DFT results

We ran r2SCAN on rhombohedral InGa6Sb7 (R3m, No. 160) (-2% uniaxial strain parallel to [11-20]) and found that its energy difference ΔE with respect to the unstrained lattice is 3.231 meV per atom and its applied uniaxial stress (σ > 0 for tension) is -1.729 GPa.

We ran WC on tetragonal CsPbFBr2 (P4/mmm, No. 123) and found that its calculated Eg is 1.52 eV.

We ran LDA (VWN) on VCl (Fm-3m) (remark: not the ground state) and found that its density of states within about 0.2 eV of the Fermi energy is 1.687 states/eV per atom, its mean Fermi speed is 2.505 10⁵ m/s, its DOS spin polarization near EF is 79.72 % and its maximum local spin moment is 2.718 μ_B.

We ran PET-OMat-S (machine-learned potential) on monoclinic Nb2S5 (P2/m, No. 10) (at a pressure of 4 GPa) and found that its cell volume per atom is 23.1 Å³ per atom.

We ran PET-MAD-S 1.6 (machine-learned potential) on rhombohedral Hg2AsF (R3m, No. 160) and found that its E_f is -0.45 eV per atom.

We ran MS2 on monoclinic ordered Ga0.625Al0.375N (Cm, No. 8) (Cm site ordering, fraction of unlike pairs = 58%) (remark: doubtful: it includes the strain energy of another functional's geometry) and found that its total energy with respect to the P3m1-ordered phase is -3.050 meV per atom.

When monoclinic HfPtSe4 (C2/m, No. 12) (biaxially strained by +3.6% in the (100) plane) is calculated with r2SCAN+rVV10, the density of states within about 0.2 eV of the Fermi energy is 0.104 states/eV per atom.

We ran PET-OMAD-S (machine-learned potential) on rhombohedral thallium gallium telluride (R-3m, No. 166) (remark: without LO-TO splitting) and found that its ω_max(Γ) is 150 cm-1.

We ran PBEsol on an atomically thin sheet of BiSbSe3 (uniaxial ε = +2% along the shortest lattice translation) and found that its electron affinity is 5.13 eV.

We ran LDA on trigonal In2GaP3 (P3m1, No. 156) and found that its calculated lowest direct band-gap energy E_dir is 0.551 eV.

Experimentally, CdS (P63mc) has a hole mass of 0.8 m_e (300 K). When wurtzite cadmium sulfide (P6_3mc, No. 186) is calculated with WC, the directionally averaged hole effective mass (harmonic mean) is 0.322 mₑ.

We ran PBE on PbSnSeTe (P4/mmm) (-1.5% biaxial strain in the (001) plane) and found that its calculated Eg is 0.00 eV.